* Cs₂NaCrF₆ [Fm3̄m, cubic]: DFT-HSE06 unit-cell edge length a 8.760 Å, calculated density 4.494 g/cm^3, ⟨dNN⟩ 2.218 Å; vs measured: a = 8.706 Å (cubic elpasolite, high-pressure form)